α-Bi2SeO5, sheared by +5.4% between the [001] and [100] axes by r2SCAN+D3(BJ) (remark: doubtful) -> electron effective mass 0.69 m0
RbCoC4O4 (I-4) by DFT (r2SCAN) -> electron effective mass 2.44 m0